Q: What does r²SCAN give for PdO2 (palladium dioxide) in Pa-3, cubic?
A: The modulus of rigidity (G) is 119 GPa and the modulus of elasticity in tension is 306 GPa.